Q: What does DFT-r2SCAN give for a nearest-neighbor N_O–Hf_La pair in hexagonal lanthanum oxide in P-3m1, #164 (charge 0, at a 4-fold site of O, C3v symmetry, local vibrational mode: the 2nd highest of 3, mainly a stretch of Hf-N) (remark: its lab check passed, but had no case like this)?
A: The isotope shift of the harmonic wavenumber (¹⁵N in place of ¹⁴N at the defect's N) is -3.9 cm-1.